{"formula": "monoclinic mercurous tungstate", "sg": "C2/c", "xc": "r2SCAN+rVV10, averaged at 300 K", "average effective mass of holes [m_0]": 0.86}